Computed values

Si₃CSn₂ in Imm2, No. 44 by AM05 → DOS near E_F (about ±0.2 eV) 0.127 states/eV per atom
BaIn4, (100) film, about 7 Å thick by DFT (PBEsol) (remark: doubtful) → DOS near E_F (about ±0.2 eV) 0.736 states/eV per atom
Zr₂N in P4₂/mnm, No. 136 by r2SCAN meta-GGA → DOS near E_F (about ±0.2 eV) 0.452 states/eV per atom
VCo₂Sn in Fm3̄m, No. 225 by DFT (PBE) → DOS near E_F (about ±0.2 eV) 0.937 states/eV per atom, average electron speed at the Fermi level 1.632 10⁵ m/s, spin polarization P close to the Fermi level 86.66 %, maximum site-projected spin moment 1.050 μB
FeCo₂Ni₄ in R3̄m, No. 166, (112̄0) surface, t_film = 3.7 Å by DFT (PBEsol) → DOS near E_F (about ±0.2 eV) 1.377 states/eV per atom, spin polarization P close to the Fermi level -72.17 %, maximum site-projected spin moment 2.825 μB
Pt₂AuAg in C2/m, No. 12, (010) surface, t_film = 7.0 Å by DFT (PBEsol) → DOS near E_F (about ±0.2 eV) 0.812 states/eV per atom
TiWC in P3m1, No. 156, (112̄0) surface, t_film = 4.5 Å by DFT (PBE) → DOS near E_F (about ±0.2 eV) 0.752 states/eV per atom
Ag₂In₃, (0001)-oriented film, ~12 Å thick, outermost In replaced by Sn by DFT (PBEsol) (remark: doubtful) → DOS near E_F (about ±0.2 eV) 0.299 states/eV per atom
MnZn₃ in P6₃/mmc, No. 194, (0001) surface, t_film = 4.3 Å by DFT (PBE) (remark: doubtful) → DOS near E_F (about ±0.2 eV) 0.599 states/eV per atom, spin polarization P close to the Fermi level -45.15 %
HfTiSi2, (010) film, about 10 Å thick (on the ordered crystal's own axes), with Ta for the outermost Hf by DFT (PBEsol) → DOS near E_F (about ±0.2 eV) 0.705 states/eV per atom, spin polarization P close to the Fermi level -3.50 %, maximum site-projected spin moment 0.045 μB
NbTi in Cmmm, (100) surface, 4.8 Å film by DFT (PBE) → DOS near E_F (about ±0.2 eV) 1.489 states/eV per atom
MnS2 in Fd-3m, (001) surface, 9.3 Å film by DFT-LDA → DOS near E_F (about ±0.2 eV) 0.411 states/eV per atom, spin polarization P close to the Fermi level 2.64 %, maximum site-projected spin moment 3.006 μB
NiAs-type vanadium phosphide by MS2 → DOS near E_F (about ±0.2 eV) 0.582 states/eV per atom, average electron speed at the Fermi level 2.443 10⁵ m/s
WSiC₂ in P6₃mc, No. 186 by DFT (PBEsol) → DOS near E_F (about ±0.2 eV) 0.461 states/eV per atom, Hill shear modulus 96.49 GPa, polycrystalline Young's modulus (Hill) 254.3 GPa, elastic constant C11 401.4 GPa, elastic constant C12 142.7 GPa, elastic constant C13 131.9 GPa
Nb₄C₃ in R3m, No. 160, (112̄0) surface, t_film = 7.8 Å by DFT (PBEsol) → DOS near E_F (about ±0.2 eV) 0.722 states/eV per atom
NbWCr₂N₂ in P4/nmm, No. 129, (100) surface, t_film = 7.5 Å by DFT (PBE) (remark: doubtful) → DOS near E_F (about ±0.2 eV) 0.811 states/eV per atom
Pb₃CSe in P3m1, No. 156 by rVV10 → DOS near E_F (about ±0.2 eV) 0.391 states/eV per atom
MoPt, (001) film, about 10 Å thick ({10-10} on the underlying hexagonal axes), with Ag for the outermost Pt by optB86b-vdW → DOS near E_F (about ±0.2 eV) 1.045 states/eV per atom
manganese bismuth in P6₃/mmc, No. 194, (101̄0) surface, t_film = 7.3 Å by DFT (PBEsol) → DOS near E_F (about ±0.2 eV) 0.539 states/eV per atom, maximum site-projected spin moment 3.414 μB
bct indium, (100) surface, t_film = 13.4 Å by LDA (VWN)+SOC → DOS near E_F (about ±0.2 eV) 0.460 states/eV per atom
purple plague (AuAl2) in Fm-3m, (111) surface, 13.9 Å film by DFT-LDA → DOS near E_F (about ±0.2 eV) 0.428 states/eV per atom
TiGeSi in F222, (110) surface, 8.5 Å film by DFT (PBE) → DOS near E_F (about ±0.2 eV) 0.572 states/eV per atom
CrB-type CaSi in Cmcm, (001) surface, 7.7 Å film by revPBE+D3(BJ) → DOS near E_F (about ±0.2 eV) 0.477 states/eV per atom
CaAlSi, (112̄0)-oriented film, around 10 Å in thickness, indices relative to the ordered structure's axes, outermost Ca exchanged for Mg by DFT (PBEsol) → DOS near E_F (about ±0.2 eV) 0.488 states/eV per atom
VNiSi in F4̄3m, No. 216, (110) surface, t_film = 7.8 Å by DFT (PBE) (remark: doubtful) → DOS near E_F (about ±0.2 eV) 0.614 states/eV per atom, spin polarization P close to the Fermi level -12.60 %
ScNbB2 in Pmn21, (100) surface, 6.3 Å film by DFT (PBE) → DOS near E_F (about ±0.2 eV) 0.467 states/eV per atom
NbTiN₂ in P3m1, No. 156, (112̄0) surface, t_film = 8.0 Å by DFT (PBE) → DOS near E_F (about ±0.2 eV) 0.597 states/eV per atom
Hf₃CN₂ in Immm, No. 71, (001) surface, t_film = 19.3 Å by DFT (PBEsol) → DOS near E_F (about ±0.2 eV) 0.304 states/eV per atom
FeB-type titanium monosilicide, (100) surface, t_film = 6.5 Å by DFT (PBEsol) (remark: doubtful) → DOS near E_F (about ±0.2 eV) 0.556 states/eV per atom
PdAuSn₂, (101̄0)-oriented film, roughly 15 angstroms thick by DFT-LDA → DOS near E_F (about ±0.2 eV) 0.461 states/eV per atom
CaBi₂ in Cmcm, No. 63, (001) surface, t_film = 11.3 Å by DFT (PBEsol) → DOS near E_F (about ±0.2 eV) 0.612 states/eV per atom
Li₂RuSb₂ in Cmcm, No. 63, (010) surface, t_film = 7.0 Å by DFT-LDA → DOS near E_F (about ±0.2 eV) 0.398 states/eV per atom